We ran G0W0 and the Bethe-Salpeter equation, for the lowest exciton, which may be dark or indirect on NdVO4 (I41/amd) (on the r2SCAN structure) (remark: 4f levels left out) and found that its calculated optical band gap energy is 3.98 eV. Measurements on NdVO4 (I41/amd) find an optical gap of 3.72 eV (zircon, single crystal, 298 K, direct, optical absorption).
When Zr2Ti3Bi2 (C2/m) is calculated with DFT-r2SCAN (remark: The state that began with all its spins parallel has moments of quite other sizes, and lies 45 meV per spin above this order in r2SCAN, which is far less than in the model. So its spins don't follow the model, and none of these values can be relied on), the Weiss temperature θW is -171 K.
We ran r2SCAN+SOC on HfCo2Pd (P4/mmm) and found that its orbital magnetic moment of hafnium with spins along the a axis is -0.023 μB.
When MoN/AlP(110) is calculated with DFT-r2SCAN, the interface energy E_int is 0.06 J m-2.
We ran r2SCAN+U+rVV10 on K2NiI2Br2 (Fmmm) and found that its size of the spin moment per nickel atom with spin-orbit interaction included is 1.61 μB.
When Co4MnS8 (C2/m) is calculated with r2SCAN+SOC, the magnetocrystalline anisotropy K is 0.076 MJ/m³ and the magnetocrystalline energy is 0.096 meV per magnetic atom.
We ran DFT-r2SCAN on La7Pd2Zn (P4/mbm) and found that its net magnetization is 0.00 μ_B/atom.
When an As-on-Nb substitution in ferroelectric LiNbO3 (R3c) (in the growth that favours it most) is calculated with r2SCAN with HSE06 band edges, the defect formation energy at the valence band maximum (q = +4) is -3.61 eV, the defect formation energy at the valence band maximum (q = +3) is -2.19 eV, the defect formation energy at the valence band maximum (q = +2) is -0.81 eV, the defect formation energy at the valence band maximum (q = +1) is 0.18 eV, the defect formation energy at the valence band maximum (q = 0) is 1.46 eV and the defect formation energy at the valence band maximum (q = -1) is 5.38 eV.